Computed values

DFT (LDA) run on (Ca, Ti) co-doped layered hexagonal Al0.75Sc0.25N with 8.33% Ca and 8.33% Ti on the cation sites, layers held flat, stress-free, one quasi-random Al28Sc12Ti4Ca4N48 cell (remark: not checked against measurements) finished: energy relative to the wurtzite-type (B4) structure = 35.8 meV per formula unit